Computed values

When the BeCdSn2As4 (100) surface [I-4] (film thickness 5.8 Å) is calculated with HSE06, the average nearest-neighbor distance is 2.415 Å, the geometric slab thickness excluding atomic radii is 5.433 Å and the closest atom–atom distance is 2.209 Å.

We ran PBEsol on neutral antisite La on the Ca sublattice (La_Ca) in Ca2La4As3N2 [I4/mmm] (calculated in a cell of 33 atoms) and found that its electronic DOS in a window of about ±0.4 eV centered on the Fermi energy is 0.261 states/eV per atom.

We ran r²SCAN on the Cu3Au-type Mn3Sb (111) surface (film thickness 6.5 Å) and found that its net magnetization is 2.77 μB/atom.

When Ta substituting for Ti (Ta_Ti) in TiPtGa [P63/mmc] (1 of 12 replaced) is calculated with LDA (VWN), the electronic DOS in a window of about ±0.4 eV centered on the Fermi energy is 0.676 states/eV per atom.

We ran HSE06 on the PtAu (10-10) surface [P63/mmc] (film thickness 9.7 Å) (remark: doubtful) and found that its electronic DOS in a window of about ±0.4 eV centered on the Fermi energy is 0.492 states/eV per atom.

We ran PBEsol on the BaZnAl2 (11-20) surface [R-3m] (film thickness 6.5 Å) and found that its electronic DOS in a window of about ±0.2 eV centered on the Fermi energy is 0.640 states/eV per atom.

When the BaLaFeO4 (100) surface [I4mm] (film thickness 5.6 Å) is calculated with PBEsol (remark: doubtful), the work function is 2.72 eV.

We ran PBEsol on a (001)-oriented slab of Zr2ZnC (≈9-Å-thick layer with the outermost Zn substituted by Hg, indices in the ordered crystal's lattice basis) and found that its work function is 4.01 eV.

When Sn substituting for Ge (Sn_Ge) in BaIn4Ge2 [P42/mnm] (1 of 8 replaced) is calculated with r2SCAN+SOC (remark: doubtful: it includes the strain energy of another functional's geometry), the substitution energy E_sub is -0.15 eV.

We ran DD-r2SCANH on neutral interstitial H (H_i) in K2PtCl6-type rubidium hexachlorozirconate (calculated in a cell of 36 atoms) and found that its calculated widest band gap in the vicinity of the Fermi level is 4.141 eV, its net spin magnetization integrated over the cell is 1 μ_B and its highest spin magnetic moment among all atomic sites is 0.706 μ_B.

We ran PBEsol+D3 on the BaBF5 (100) surface [Pmn21] (film thickness 5.0 Å) and found that its VBM depth below vacuum is 8.81 eV.

When Mo8AlCdGe2C4 [Imm2] is calculated with HSE06, the electronic DOS in a window of about ±0.4 eV centered on the Fermi energy is 0.403 states/eV per atom.

We ran r²SCAN on the (010) surface of ScBi2S4Cl [C2/m] (7.8 Å film) and found that its specific surface energy is 0.45 J m⁻².

We ran r²SCAN on CuZn2Al [Pmmn] and found that its volume is 13.6 Å3/atom.

When Cl substituting for O (Cl_O) in lanthanum titanium trioxide [R-3c] (1 of 18 replaced) is calculated with SevenNet-l3i5 (machine-learned potential), the substitution energy E_sub is 3.91 eV.

We ran r²SCAN on Gd3Ag3SiGe2 [P-6] and found that its net magnetization is 2.35 μB/atom.

We ran B3LYP on Os2Sb2TeS [P-1] and found that its calculated energy gap is 1.73 eV.

We ran HSE06 on a neutral Zr vacancy defect (Vac_Zr) (11-fold site) in Zr2Ni3Sn2 [R3m] (28-atom supercell, elemental reference states) (remark: doubtful: it includes the strain energy of another functional's geometry) and found that its formation energy is 3.37 eV.

When W substituting for Ti (W_Ti) in Zr2Ti3Ir [R-3m] (1 of 12 replaced) is calculated with r2SCAN+SOC (remark: doubtful: it includes the strain energy of another functional's geometry), the substitution energy E_sub is 0.31 eV.

We ran PET-MAD-S 1.6 (machine-learned potential) on Ge5Si [P21/m] and found that its lowest optical phonon frequency at Γ (imaginary shown as negative) is 58.79 cm-1.

We ran LDA on Pd2AgGa [P4/mmm] (remark: doubtful: it includes the strain energy of another functional's geometry) and found that its formation energy is -0.43 eV per atom.

When RaAg2SnSe4 [I222] is calculated with PBEsol, the formation energy is -0.69 eV per atom.

We ran PBEsol on Mn2RhAuSb2 [P-4m2] and found that its volume is 19.5 Å3/atom.

We ran PBEsol on Sc3As2S [P-3m1] (remark: without LO-TO splitting) and found that its highest Γ-point phonon frequency is 305 cm-1.